DFT results

BiSrBS4 [#12], (201) surface plane by r2SCAN+rVV10 -> specific surface energy 0.3 J m⁻²
ordered ZnTe0.5Se0.5 [#160] by r2SCAN+rVV10 -> calculated smallest direct band-gap energy E_g,dir 1.03 eV; vs observed: ZnTe0.5Se0.5 (alloy, F-43m): band gap 2.3 eV
Mg2HgTe3 [Cc] by AMSET without the carriers' screening of phonons (r2SCAN's bands fitted to HSE06's, with spin-orbit coupling) -> electron mobility at 600 K (AMSET) 76 cm²/Vs, AMSET-calculated power factor (PF) at 600 K, maximised over electron concentration 2.9 μW/(cm K²), AMSET-predicted Seebeck coefficient α at 600 K for 10¹⁹ cm⁻³ electron doping -171 μV K⁻¹, maximum figure of merit zT under electron doping at 600 K using an assumed lattice thermal conductivity 0.15, μ_e (AMSET, 600 K, second-best axis) 70 cm²/Vs, Fröhlich scattering rate for electrons in the pristine material at 600 K 120.7 per ps
CsBi3Se5 (cesium bismuth selenide) [#62], (001) surface plane by r2SCAN+rVV10 -> specific surface energy 0.4 J m⁻²